Crystal & Symmetry & Functional & Formation energy [eV per atom] \\
\hline
Sc2Ru & I4/mmm & r2SCAN & -0.5 \\
BrGaI$_{2}$V & Pnma & r2SCAN+rVV10 & -0.7 \\
Hf$_{4}$N$_{5}$Ti & R$\bar{3}$m & r2SCAN & -1.9 \\
Ge$_{23}$Hg$_{4}$ & Pm$\bar{3}$n & r2SCAN & 0.0 \\
Li$_{16}$Ni$_{4}$O$_{32}$P$_{7}$Si & P1 & r2SCAN+U & -2.4 \\
Fe$_{3}$Pd & P4/nmm & r2SCAN & -0.1 \\
As$_{4}$C$_{12}$F$_{31}$IN$_{12}$ & P1 & HSE06+D3 & -1.2 \\
F$_{3}$GaNa$_{2}$O$_{4}$Te & Imma & r2SCAN & -2.1 \\